DFT results

At the r²SCAN level, Pd3AuGa in P-1 shows a shortest Pd–Ga bond length of 2.50 angstrom and a shortest Au–Ga bond length of 2.68 angstrom.
At the r²SCAN level, MgRhTiZn in P4mm, no. 99 shows a shortest Ti–Rh bond length of 2.56 angstrom, a shortest Ti–Zn bond length of 2.73 angstrom and a shortest Mg–Zn bond length of 2.83 angstrom.